Computed values

* Mn2CoSn (F-43m), under an applied pressure of 20 GPa: PBEsol+DMFT largest persistent d-electron local moment in the paramagnet 3.153 μ_B, largest unscreened (instantaneous) d-shell local moment 3.390 μ_B